DFT results

r2SCAN ΔSCF on r2SCAN+rVV10 geometries predicts that an N atom (in C8H24N4Ta; bonded to 2 C and Ta; one of 4 alike) of the adsorbed product of the step Ta(NMe2)5 → Ta(NMe2)4* + NMe2* on Cu(111) (clean surface) (areal coverage of 1.14 per square nanometer) (remark: not checked against measurements; the product may have lower forms; the hole is probably overscreened in this small cell) has a core-level N 1s binding-energy shift (relative to N bonded to 2 C and Ta in gaseous Ta(NMe2)5, a mean over 5 such atoms, after adding the adsorbate-free surface's work function) of 0.97 eV and a final-state (screening) part of the N 1s shift (relative to N bonded to 2 C and Ta in gaseous Ta(NMe2)5, a mean over 5 such atoms, after adding the adsorbate-free surface's work function) of -1.87 eV. PBEsol ΔSCF on r2SCAN+rVV10 geometries gives an N atom (in C11H24HfN3; bonded to 2 C and Hf; accepting an H bond from O; one of 2 alike) of reacted HfCp(NMe2)3 (turned into C11H24HfN3 (with H from the slab, on O)) on (2×1)-reconstructed Ge(100) surface with one Ge–OH and one Ge–H per dimer, all Ge–OH on the same side of the row (areal coverage of 0.78 per square nanometer) (remark: not checked against measurements; other products may be lower) a core-level shift of N 1s, referenced to N bonded to 2 C and Hf in isolated HfCp(NMe2)3, mean of 3 such atoms of -1.07 eV. r2SCAN ΔSCF on r2SCAN+rVV10 geometries gives an N atom (in C8H20N2OTa; bonded to C and Ta) of the adsorbed product of the step O-Ta(NtBu)(NEt2)2* + H2O → O-Ta(NtBu)(NEt2)(OH)* + HNEt2 (earlier: Ta(NtBu)(NEt2)3 binds at O-H and loses NEt2 as HNEt2) on Ta2O5 (amorphous, 4.7 surface OH per nm²) (areal coverage of 0.79 per square nanometer) (remark: not checked against measurements; one small patch, and a learned potential made the glass; the surface is metastable, as it has a lower form; the product may have lower forms) a core-level N 1s binding-energy shift (relative to N bonded to C and Ta in gaseous Ta(NtBu)(NEt2)3) of 0.07 eV, an initial-state part of the N 1s shift (relative to N bonded to C and Ta in gaseous Ta(NtBu)(NEt2)3) of 0.73 eV and a final-state (screening) part of the N 1s shift (relative to N bonded to C and Ta in gaseous Ta(NtBu)(NEt2)3) of -0.66 eV. PBEsol ΔSCF on r2SCAN geometries predicts that Hf on Al's site next to Li on Al's site in wurtzite AlN [P63mc] (charge -1, atom: N with 2 Al at 1.83 Å, 1 Hf at 1.96 Å and 1 Li at 2.08 Å, 2.0 Å from the defect) (remark: such values missed their lab check) has an E_B(N 1s) − E_B(N 1s, perfect crystal) of -1.17 eV. PBEsol ΔSCF on r2SCAN geometries gives In on Ga's site next to a vacancy of Ga in wurtzite GaN [P63mc] (charge -3, atom: N with 2 Ga at 1.84 Å and 1 In at 2.03 Å, 2.0 Å from the defect) (remark: such values missed their lab check) an E_B(N 1s) − E_B(N 1s, perfect crystal) of -2.57 eV. HSE06 ΔSCF on r2SCAN+rVV10 geometries predicts that an N atom (bonded to 2 C and Si) of intact adsorbed SiH3(NiPr2) on fluorinated monoclinic HfO2(-111) surface (18.3 F/nm²) (areal coverage of 0.76 per square nanometer) (remark: not checked against measurements; the surface is metastable, as it has a lower form; a bond of the surface opens) has a N 1s binding energy shift relative to N bonded to 2 C and Si in gas-phase SiH3(NiPr2) of 0.23 eV. PBEsol ΔSCF on r2SCAN+rVV10 geometries predicts that an N atom (bonded to 2 C, and to Ti of the surface) of intact adsorbed pyridine on fluorinated anatase TiO2 (101) with 5.2 terminal F per nm² plus 5.2 bridging F per nm² (areal coverage of 0.86 per square nanometer) (remark: not checked against measurements) has a N 1s CLS relative to N bonded to 2 C in gas-phase pyridine of 1.35 eV. PBEsol ΔSCF on HSE06 geometries gives an N atom (bonded to 1 H at 1.01 Å and 2 Si at 1.68 to 1.72 Å; 1.5 Å from the defect's centre; 4.8 Å into the amorphous Si3N4 from the interface at the Ga face (0001) of GaN) at an N vacancy (charge +3; 3.7 Å into the amorphous Si3N4 from the interface at the Ga face (0001) of GaN) in a stack of Si3N4 on the polar faces of GaN (remark: atoms' shifts narrowly missed their lab check; one small model of the interface; includes a wider rearrangement of the stack; a bond of the stack has broken; a lower structure may be missing) a N 1s core-level shift (CLS) referenced to the same atom in the defect-free cell of 1.52 eV, a N 1s chemical shift due to initial-state effects, relative to the same atom in the defect-free system of 1.11 eV and a final-state component of the N 1s CLS vs. the same atom in the defect-free cell of 0.41 eV. LAK ΔSCF on r2SCAN geometries gives an N atom (bonded to 1 Al at 1.90 Å and 4 Ti at 1.97 to 2.37 Å; bonded to the added Al; in the electrode's outer plane) at Al on Ti's site (1.0 Å outside the electrode's outer plane) in a stack of TiN(001)/m-ZrO2(010)/TiN(001) stack with 5.5 extra O atoms per nm² (remark: atoms' shifts narrowly missed their lab check; one small model of the interface; atoms move off their sites) a N 1s core-level shift (CLS) referenced to the same atom in the defect-free cell of -0.10 eV. HSE06 ΔSCF on r2SCAN geometries gives the Al_La–N_O complex in hexagonal La2O3 (charge -1, on the O site with 4 La at 2.37 to 2.45 Å, atom: N with 1 Al at 1.86 Å and 3 La at 2.42 to 2.51 Å, part of the defect) (remark: such values missed their lab check) a N 1s core-level binding energy shift relative to substitutional N on the O site in charge state -1 of 0.24 eV. r2SCAN ΔSCF on HSE06 geometries predicts that an N atom (bonded to 1 H at 1.00 Å and 3 Ga at 1.95 to 1.96 Å; bonded to the added H; 3.8 Å into the GaN from the interface at the N face (000-1) of GaN) at interstitial H (charge +1; 2.8 Å into the GaN from the interface at the N face (000-1) of GaN) in a stack of Al0.25Ga0.75N/GaN(0001) with the Al0.25Ga0.75N coherently strained to the substrate (remark: atoms' shifts narrowly missed their lab check; one small model of the interface; the alloy is an ordered stand-in) has a N 1s BE shift (reference: mean line position inside defect-free GaN) of 1.23 eV. PBEsol ΔSCF on r2SCAN+rVV10 geometries predicts that an N atom (in a molecule with no bond to the surface; bonded to 2 C and Si; accepting an H bond from O; one of 2 alike) of intact adsorbed SiMe2(NMe2)2 on hydroxylated (0001) surface of α-Al2O3 with a bridging OH density of 15.3 nm⁻² (areal coverage of 0.73 per square nanometer) (remark: not checked against measurements) has a N 1s core-level shift with respect to N bound to 2 C and Si in gaseous bis(dimethylamino)dimethylsilane of -0.47 eV. r2SCAN ΔSCF on r2SCAN+rVV10 geometries gives an N atom (in C8H25HfN4; bonded to 2 C and Hf; one of 2 alike) of reacted Hf(NMe2)4 (turned into C8H25HfN4 (with H from the slab, on In and O)) on hydroxylated bixbyite In2O3(111) surface with 3.4 bridging OH groups per nm² (areal coverage of 0.56 per square nanometer) (remark: not checked against measurements; other products may be lower) a core-level shift (CLS) of N 1s referenced to the N atom with 2 C and one Hf as nearest neighbors in an isolated Hf(NMe2)4 molecule of -1.27 eV, an initial-state component of the N 1s XPS chemical shift with respect to N bonded to 2 C and Hf in gaseous tetrakis(dimethylamido)hafnium of -0.36 eV and a final-state contribution to the N 1s binding energy shift relative to N bonded to 2 C and Hf in gas-phase Hf(NMe2)4 of -0.91 eV. HSE06 ΔSCF on r2SCAN+rVV10 geometries gives an N atom (in C3HCoNO4; bonded to H, O and Co, and to Si of the surface) of reacted Co(CO)3(NO) (turned into C3HCoNO4 (with H from the slab, on Si)) on Si(100)-(2×1), with one OH and one H on each dimer, and every OH on the same side of the row (coverage 0.85 per nm²) (remark: not checked against measurements; the surface is metastable, as it has a lower form; other products may be lower; less sure, as electrons probably drifted into a level that the hole pulls down) a N 1s core-level shift (CLS) from the N with O and Co as bonded neighbors in an isolated Co(CO)3(NO) molecule of -3.98 eV. r2SCAN ΔSCF on r2SCAN+rVV10 geometries predicts that an N atom (in C4H12N2Si; bonded to 2 C and Si, and to Ir of the surface) of reacted SiH2(NMe2)2 (split into C4H12N2Si (on Ir) and 2 × H (on Ir)) on Ir(111) (clean surface) (areal coverage of 0.98 per square nanometer) (remark: not checked against measurements; other products may be lower) has a core-level N 1s binding-energy shift (relative to N bonded to 2 C and Si in gaseous SiH2(NMe2)2, after adding the adsorbate-free surface's work function) of 0.46 eV, an initial-state part of the N 1s shift (relative to N bonded to 2 C and Si in gaseous SiH2(NMe2)2, after adding the adsorbate-free surface's work function) of 3.30 eV and a final-state (screening) part of the N 1s shift (relative to N bonded to 2 C and Si in gaseous SiH2(NMe2)2, after adding the adsorbate-free surface's work function) of -2.84 eV. r2SCAN ΔSCF predicts that the La_Zr–N_O complex in ordered Hf0.5Zr0.5O2 [Pc, monoclinic] (polar orthorhombic phase, Hf and Zr in alternate (001) planes, charge +2, on the O site with 2 Hf at 2.04 to 2.13 Å and 1 Zr at 2.17 Å, atom: N with 2 O at 1.47 to 1.48 Å, 2 Hf at 2.12 to 2.28 Å and 1 La at 3.20 Å, part of the defect) (remark: such values missed their lab check) has a N 1s core-level binding energy shift relative to substitutional N on the O site in charge state -1 of 6.25 eV, an initial-state contribution to the N 1s core-level shift relative to substitutional N on the O site in charge state -1 of 5.60 eV and a final-state screening term in ΔE_B(N 1s) relative to N_O(q = -1) of 0.65 eV. r2SCAN ΔSCF on r2SCAN+rVV10 geometries gives an N atom (in a molecule with no bond to the surface; bonded to 2 C and Ta; N-C 1.45 Å, N-Ta 2.04 Å; one of 4 alike) of intact adsorbed Ta(NMe2)5 on β-Si3N4(0001) slab terminated by 6.0 NH2 and 6.0 NH per square nanometer of surface (areal coverage of 0.67 per square nanometer) (remark: not checked against measurements) a N 1s core-level shift vs. N bonded to 2 C and Ta in gas-phase Ta(NMe2)5, averaged over 4 such atoms of -0.81 eV, an initial-state contribution to the N 1s core-level binding-energy shift relative to N bonded to 2 C and Ta in gaseous Ta(NMe2)5, averaged over 4 such atoms of -0.08 eV and a ΔE_FS, final-state part of the N 1s CLS referenced to N bound to 2 C and Ta in gaseous Ta(N(CH3)2)5, mean of 4 such atoms of -0.73 eV. HSE06 ΔSCF on r2SCAN geometries predicts that the N_O–H_i complex in romarchite (SnO) (charge 0, atom: N with 1 H at 1.03 Å, 3 Sn at 2.18 to 2.19 Å and 2 O at 2.70 Å, part of the defect) (remark: such values missed their lab check) has a N 1s core-level binding energy shift relative to substitutional N on the O site in charge state -1 of 1.10 eV. r2SCAN ΔSCF on r2SCAN+rVV10 geometries gives an N atom (bonded to 2 C, and to Zn of the surface) of intact adsorbed pyridine on hydroxylated wurtzite ZnO(0001), with 5.6 bridging OH per nm² (coverage 0.92 per nm²) (remark: not checked against measurements; the slab has an unscreened polarization field; a bond of the surface opens; less sure, as electrons probably drifted into a level that the hole pulls down) a N 1s CLS relative to N bonded to 2 C in gas-phase pyridine of -1.03 eV and a final-state (screening) part of the N 1s shift (relative to N bonded to 2 C in gaseous pyridine) of -1.94 eV. HSE06 ΔSCF on r2SCAN geometries gives Be on Ga's site next to N on As's site in zinc-blende GaAs [F-43m] (charge -1, atom: N with 1 Be at 1.77 Å and 3 Ga at 2.06 to 2.07 Å, part of the defect) (remark: such values missed their lab check; one k-point can split like atoms by about 0.3 eV) a N 1s core-level binding energy shift relative to substitutional N on the As site in charge state 0 of -0.38 eV. RPBE ΔSCF on r2SCAN+rVV10 geometries gives an N atom (bonded to 2 C and Hf) of intact adsorbed Hf(NEt2)4 on Mo(110) (clean surface) (areal coverage of 0.65 per square nanometer) (remark: not checked against measurements; the hole is probably overscreened in this small cell; a charge-transfer final state, so the main line may lie higher) a core-level N 1s binding-energy shift (relative to N bonded to 2 C and Hf in gaseous Hf(NEt2)4, after adding the adsorbate-free surface's work function) of -0.05 eV. r2SCAN ΔSCF on r2SCAN+rVV10 geometries predicts that an N atom (in CuH3N2; bonded to H, N and Cu) of the adsorbed product of the step O-Cu(hfac)* + N2H4 → O-Cu(NHNH2)* + Hhfac (earlier: Cu(hfac)2 binds at O-H and loses hfac as Hhfac) on α-cristobalite SiO2 (101) with silanol number α_OH = 4.9 nm⁻² (single silanols) (areal coverage of 0.61 per square nanometer) (remark: not checked against measurements; the product may have lower forms; less sure, as electrons probably drifted into a level that the hole pulls down; about the mean of a spin-split line) has a BE(N 1s) − BE(N 1s, N bonded to 2 H and N in N2H4 gas) of 0.04 eV and a relaxation contribution to the N 1s chemical shift, referenced to nitrogen bonded to 2 H and one N in the free N2H4 molecule of -2.06 eV. PBEsol ΔSCF on r2SCAN geometries predicts that the N_P–O_P complex in InP (charge +1, atom: N with 4 In at 2.19 to 2.28 Å, part of the defect) (remark: such values missed their lab check; one k-point can split like atoms by about 0.3 eV) has a N 1s core-level binding energy shift relative to substitutional N on the P site in charge state 0 of 0.32 eV. HSE06 ΔSCF gives an N atom (bonded to 4 Ga at 1.92 to 1.99 Å; 3.3 Å from the defect's centre; 3.5 Å into the GaN from the interface) at an N vacancy (charge -1; 4.4 Å into the GaN from the interface) in a stack of SiO2 layer on the (1-100) surface of GaN (remark: atoms' shifts narrowly missed their lab check; one small model of the interface) a N 1s BE shift (reference: mean line position inside defect-free GaN) of -0.67 eV. PBEsol ΔSCF on r2SCAN+rVV10 geometries predicts that an N atom (bonded to 2 C and Mo, and to Ru of the surface) of intact adsorbed Mo(NtBu)2(NMe2)2 on Ru(0001) (clean surface) (areal coverage of 0.63 per square nanometer) (remark: not checked against measurements; partly dissociated, with a bond stretched by over 18%) has a core-level N 1s binding-energy shift (relative to N bonded to 2 C and Mo in gaseous Mo(NtBu)2(NMe2)2, after adding the adsorbate-free surface's work function) of 0.04 eV. r2SCAN ΔSCF on r2SCAN+rVV10 geometries predicts that an N atom (in C4H12NSi; bonded to 2 C and Si, and to Ta of the surface) of reacted SiMe3(NMe2) (split into C4H12NSi (on Ta), CH2 (on Ta) and H (on Ta)) on bare θ-TaN(0001), ending in Ta (areal coverage of 1.12 per square nanometer) (remark: not checked against measurements; the surface is metastable, as it has a lower form; other products may be lower) has a core-level N 1s binding-energy shift (relative to N bonded to 2 C and Si in gaseous SiMe3(NMe2), after adding the adsorbate-free surface's work function) of 0.44 eV, an initial-state term of the nitrogen 1s core-level shift (CLS) after adding the adsorbate-free surface's work function, taking nitrogen bonded to 2 C and Si in an isolated (CH₃)₃SiN(CH₃)₂ molecule as zero of 2.99 eV and a N 1s binding energy shift due to final-state screening (reference: nitrogen attached to 2 C and one Si in an isolated SiMe3(NMe2) molecule, after addition of the work function of the surface without adsorbate) of -2.55 eV. PBEsol ΔSCF on r2SCAN+rVV10 geometries gives an N atom (bonded to 2 C and Al, and to Si of the surface; one of 2 alike) of intact adsorbed Al(NMe2)3 on bare CoSi2(111), ending in a Si-Co-Si trilayer (coverage 0.91 per nm²) (remark: not checked against measurements) a core-level N 1s binding-energy shift (relative to N bonded to 2 C and Al in gaseous Al(NMe2)3, after adding the adsorbate-free surface's work function) of 0.74 eV. PBEsol ΔSCF on r2SCAN+rVV10 geometries gives an N atom (in C12H29N3Ta; bonded to C and Ta, and to Zr of the surface) of reacted Ta(NtBu)(NEt2)3 (split into C12H29N3Ta (on O and Zr) and C4H10N (on Zr)) on bare monoclinic ZrO2(-111) (coverage 0.56 per nm²) (remark: not checked against measurements; other products may be lower) a core-level N 1s binding-energy shift (relative to N bonded to C and Ta in gaseous Ta(NtBu)(NEt2)3) of 0.58 eV. HSE06 ΔSCF on r2SCAN+rVV10 geometries predicts that an N atom (in C8H18N2W; bonded to C and W) of the adsorbed product of the step O-H* + O-W(NtBu)2(NMe2)* → (O)2W(NtBu)2* + HNMe2 (earlier: W(NtBu)2(NMe2)2 binds at O-H and loses NMe2 as HNMe2) on InGaZnO4 (amorphous, 6.9 surface OH per nm²) (areal coverage of 0.86 per square nanometer) (remark: not checked against measurements; one small patch, and a learned potential made the glass; the surface is metastable, as it has a lower form; the product may have lower forms) has a core-level N 1s binding-energy shift (relative to N bonded to C and W in gaseous W(NtBu)2(NMe2)2) of 0.01 eV.